Formula  Case  Method  Remark  Surface excess energy per unit area relative to the parent crystal, averaged over both sides [J m⁻²]  Energy measured from that of the bulk P21/c monoclinic structure [meV per cation]  Absolute value of the vacuum-level discontinuity across the film [eV]
unsupported 4-cation-layer ZrO2 (100) slab cleaved from the centrosymmetric orthorhombic Pbcn phase  indexed on a 5.0 × 5.6 × 5.2 Å cell, bare  r2SCAN on r2SCAN+rVV10 geometries  not checked against measurements; the Pbcn crystal isn't quite a minimum; the film left that phase as it relaxed, and what it became depends on the search  1.529  820.3  0.00